First-principles data

Task: estimate the ωB97M-V//ωB97X-D3(BJ) result for gaseous RuCl(OH)⁺ (quartet, cation of: chloro(hydroxo)ruthenium) (remark: the doublet is spin-contaminated, so the true gap may differ much).
Answer: electronic energy of the doublet relative to the quartet 0.45 eV

Q: What does PBE0-D3(BJ)//ωB97X-D3(BJ) give for gaseous RuF2⁺ (quartet, cation of: ruthenium difluoride) (remark: the doublet is spin-contaminated, so the true gap may differ much)?
A: The electronic energy of the doublet relative to the quartet is 0.45 eV.

Q: What does ωB97M-V//ωB97X-D3(BJ) give for gaseous Ti(OEt) (name: ethoxotitanium) (remark: the doublet is spin-contaminated, so the true gap may differ much; a ground state's spin is unsure)?
A: The electronic energy of the doublet relative to the quartet is -0.07 eV.

Q: What does PBE0-D3(BJ)//ωB97X-D3(BJ) give for gaseous Ru(NMe2)2⁻ (quartet, anion of: bis(dimethylamido)ruthenium) (remark: a ground state's spin is unsure)?
A: The electronic energy of the doublet relative to the quartet is 0.07 eV.

Q: What does r²SCAN-D4//ωB97X-D3(BJ) give for gaseous RuF(NH2)⁺ (quartet, cation of: amidofluororuthenium) (remark: the doublet is spin-contaminated, so the true gap may differ much)?
A: The electronic energy of the doublet relative to the quartet is 0.42 eV.

Q: What does r²SCAN-D4//ωB97X-D3(BJ) give for gaseous MoO⁺ (quartet, cation of: molybdenum monoxide) (remark: a ground state's spin is unsure)?
A: The electronic energy of the doublet relative to the quartet is 0.31 eV.

Q: What does ωB97M-V//ωB97X-D3(BJ) give for gaseous NBr⁻ (quartet, in loosely held pieces, anion of: nitrogen monobromide)?
A: The electronic energy of the doublet relative to the quartet is 0.33 eV.

Q: What does B2GP-PLYP-D3(BJ)//ωB97X-D3(BJ) give for gaseous RuCl3(OH)⁻ (quartet, anion of: trichloro(hydroxo)ruthenium)?
A: The electronic energy of the doublet relative to the quartet is 0.58 eV.

Task: estimate the ωB97M-V//ωB97X-D3(BJ) result for gaseous MoHF2 (name: difluorohydridomolybdenum) (remark: the doublet is spin-contaminated, so the true gap may differ much).
Answer: electronic energy of the doublet relative to the quartet 0.43 eV

Q: What does ωB97M-V//ωB97X-D3(BJ) give for gaseous TiMe (name: methyltitanium) (remark: the doublet is spin-contaminated, so the true gap may differ much)?
A: The electronic energy of the doublet relative to the quartet is 0.21 eV.

Task: estimate the PBE0-D3(BJ)//ωB97X-D3(BJ) result for gaseous MoCpCl2 (name: dichloro(cyclopentadienyl)molybdenum) (remark: the doublet is spin-contaminated, so the true gap may differ much).
Answer: electronic energy of the doublet relative to the quartet 0.28 eV

Q: What does PBE0-D3(BJ)//ωB97X-D3(BJ) give for gaseous MnO2F⁻ (quartet, anion of: fluorodioxomanganese) (remark: a ground state's spin is unsure)?
A: The electronic energy of the doublet relative to the quartet is 0.44 eV.

Q: What does ωB97M-V//ωB97X-D3(BJ) give for gaseous FeBr2(CO)2⁻ (quartet, anion of: dibromodicarbonyliron)?
A: The electronic energy of the doublet relative to the quartet is 0.49 eV.

Q: What does B2GP-PLYP-D3(BJ)//ωB97X-D3(BJ) give for gaseous MoF(OH)⁺ (quartet, cation of: fluoro(hydroxo)molybdenum) (remark: the doublet is spin-contaminated, so the true gap may differ much)?
A: The electronic energy of the doublet relative to the quartet is 0.43 eV.

Task: estimate the ωB97M-V//ωB97X-D3(BJ) result for gaseous ReO(NMe2)⁺ (quartet, cation of: (dimethylamido)oxorhenium) (remark: the doublet is spin-contaminated, so the true gap may differ much).
Answer: electronic energy of the doublet relative to the quartet 0.33 eV

Q: What does ωB97M-V//ωB97X-D3(BJ) give for gaseous RuF2(CO)2⁺ (quartet, cation of: dicarbonyldifluororuthenium)?
A: The electronic energy of the doublet relative to the quartet is 0.49 eV.

Task: estimate the B2GP-PLYP-D3(BJ)//ωB97X-D3(BJ) result for gaseous TiClI⁻ (quartet, anion of: chloroiodotitanium) (remark: a ground state's spin is unsure).
Answer: electronic energy of the doublet relative to the quartet 0.18 eV

Q: What does ωB97M-V//ωB97X-D3(BJ) give for gaseous RhFCl2⁺ (quartet, cation of: dichlorofluororhodium) (remark: a ground state's spin is unsure)?
A: The electronic energy of the doublet relative to the quartet is 0.14 eV.

Q: What does PBE0-D3(BJ)//ωB97X-D3(BJ) give for gaseous MoCl3(OtBu)⁻ (quartet, anion of: (tert-butoxo)trichloromolybdenum) (remark: the doublet is spin-contaminated, so the true gap may differ much)?
A: The electronic energy of the doublet relative to the quartet is 0.49 eV.

Task: estimate the PBE0-D3(BJ)//ωB97X-D3(BJ) result for gaseous NiO2⁻ (quartet, anion of: nickel dioxide) (remark: the doublet is spin-contaminated, so the true gap may differ much; a ground state's spin is unsure).
Answer: electronic energy of the doublet relative to the quartet 0.13 eV

Q: What does PBE0-D3(BJ)//ωB97X-D3(BJ) give for gaseous CoCl(CO)2⁺ (quartet, cation of: dicarbonylchlorocobalt)?
A: The electronic energy of the doublet relative to the quartet is 0.46 eV.

Q: What does B2GP-PLYP-D3(BJ)//ωB97X-D3(BJ) give for gaseous Mo(NtBu)Br2⁻ (quartet, anion of: dibromo(tert-butylimido)molybdenum) (remark: a ground state's spin is unsure)?
A: The electronic energy of the doublet relative to the quartet is -0.13 eV.

Q: What does PBE0-D3(BJ)//ωB97X-D3(BJ) give for gaseous Si2⁺ (quartet, cation of: disilicon) (remark: the doublet is spin-contaminated, so the true gap may differ much)?
A: The electronic energy of the doublet relative to the quartet is 0.27 eV.

Q: What does PBE0-D3(BJ)//ωB97X-D3(BJ) give for gaseous MoF3(NH2)⁻ (quartet, anion of: amidotrifluoromolybdenum) (remark: the doublet is spin-contaminated, so the true gap may differ much)?
A: The electronic energy of the doublet relative to the quartet is 0.34 eV.